Calculated properties

We ran RPBE//rev-vdW-DF2 on the reaction Ti(N(CH3)2)2(HCl)NCl* → Ti(N(CH3)2)2NCl* + HCl* on N/Ti-terminated TiN(100) (remark: the barrier may be far too high, as the path may not begin at the reactant's lowest pose; a reactant or product has no intact minimum) and found that its activation energy from the adsorbed reactant is 0.19 eV. When chlorine displaced off-center from the aluminum lattice site in tetragonal Al$_4$Ca in No. 139 (Al site, Wyckoff position 4d) is calculated with LAK + defect scattering theory (remark: not checked against measurements), the direction-averaged residual resistivity per atomic percent in the dilute limit is 45.2 μΩ cm per at.%. When the gas-phase reaction Be(OMe)2 → BeH(OMe) + HCHO is calculated with ωB97M-V//PBE0-D3(BJ) (remark: not checked against measurements), the reaction enthalpy ΔH$_r$ at T = 298 K is 216.2 kJ mol⁻¹, the G(products) − G(reactants) at 298 K and 1 bar is 183 kJ mol⁻¹, the G(products) − G(reactants) at 500 K and 1 bar is 157 kJ mol⁻¹ and the G(products) − G(reactants) at 700 K and 1 bar is 130 kJ mol⁻¹. When the TiBr$_3$ + SiH$_3$Br abstraction channel of the gas-phase TiBr$_4$ + SiH$_3$ reaction is calculated with r2SCAN-D4//ωB97X-D3(BJ) (remark: the same calculation in ωB97M-V missed its lab check on transition metals' reaction enthalpies), the enthalpy change of the reaction at 298 K is -41.7 kJ mol⁻¹. We ran transition-state theory with Eckart tunneling on PW6B95-D3(BJ)//ωB97X-D3(BJ) on the gas-phase reaction HfI4 + Si(OCH3)(OSiH3)3 → Hf(CH3O)I3 + SiI(OSiH3)3 (second reactant: a molecular model of a methoxy group; surface modeled: silica) (remark: not checked against measurements; another of the model's groups binds in the highest saddle, which may lie too low; overstated, as the saddle lies below the reactants) and found that its log10 of the high-pressure-limit rate constant (cm³ molecule⁻¹ s⁻¹) at 100 °C is -16.9, its log10 of the high-pressure-limit rate constant (cm³ molecule⁻¹ s⁻¹) at 200 °C is -17.1, its log10 of the high-pressure-limit rate constant (cm³ molecule⁻¹ s⁻¹) at 300 °C is -17.1 and its log10 of the high-pressure-limit rate constant (cm³ molecule⁻¹ s⁻¹) at 400 °C is -17.1. We ran HSE06 on r2SCAN geometries on an O atom (bonded to 4 In; 2.90 Å from the defect) at an O vacancy (charge 0; the missing O was bonded to 3 In; nearest metals In at 1.5 Å, In at 1.8 Å, In at 3.0 Å, In at 3.6 Å and In at 3.7 Å) in amorphous In$_2$O$_3$ (remark: such values missed their lab check; a learned potential made the glass) and found that its ¹⁷O quadrupolar coupling constant C_Q is 2.89 MHz. When the gas-phase reaction SiBr$_4$ + HI → SiBr$_3$I + HBr is calculated with PW6B95-D3(BJ)//ωB97X-D3(BJ) (remark: the same calculation in ωB97M-V missed its lab check on activation energies), the enthalpy of the singlet transition state relative to the separated reactants at 298 K is 161.5 kJ mol⁻¹. When the (O$_\text{i}$–H$_\text{i}$) defect complex in monoclinic InGaZnO$_4$ in No. 10 (Ga and Zn ordered in rows, charge -1, atom: O with 2 Ga at 1.80 to 1.99 Å and 2 Zn at 2.13 to 2.20 Å, 2.3 Å from the defect) is calculated with DFT (r2SCAN), the net Bader charge on O in the ground state is -1.31 e and the change in O Bader charge relative to the perfect crystal is -0.01 e. We ran DFT (r2SCAN) on Ga,Sc-codoped polar orthorhombic (Pca2_1) ZrO$_2$ with Ga on 6.25% and Sc on 6.25% of the cation sites and compensating vacancies on 3.12% of the O sites (cell relaxed to zero stress, single Zr$_{28}$Ga$_2$Sc$_2$O$_{62}$ SQS, lowest-energy polarization inversion path found with no imposed uniformity, 32 f.u.) (remark: not checked against measurements; the polar phase is strongly distorted) and found that its switching barrier E$_b$ is 44.3 meV per formula unit. When atomic P adsorbed on Mo(110) is calculated with rev-vdW-DF2, the sum of net atomic Bader charges over the adsorbate is -0.74 e, the adsorption-induced work function change at a coverage of one adsorbate per 1.12 nm² is 0.11 eV and the highest adsorbate normal-mode frequency (harmonic approximation) is 322 cm-1. When the second intermediate in the aqueous cleavage of the Sn-O bond of Sn(OH)2F-OSn(OH)3 (a cluster model of SnO2) by HF with H3O⁺ (3 further explicit waters, etchant at 1 mol/L, its parts already together, a path on which the metal first binds the new group; at this point: with the bond whole and a new group other than water on the metal) is calculated with ωB97M-V/SMD//B3LYP-D4, the Wiberg index of the scissile Sn–O bond to the leaving group is 0.22, the charge of the central Sn in Knizia's intrinsic atomic orbital scheme is 2.06 e and the IAO partial charge of the leaving oxygen atom is -0.69 e. We ran r2SCAN-D4/SMD//B3LYP-D4 with 12 explicit outer waters on the protolytic equilibrium [MoO$_2$(OH)$_2$(H$_2$O)] ⇌ H⁺ + [MoO$_3$(OH)]⁻ + H$_2$O in aqueous medium (remark: the same calculation in ωB97M-V/SMD missed its lab check; the method's mean absolute error on like measurements is 2.6 log units) and found that its dissociation constant (pKa, 25 °C) is -2.7.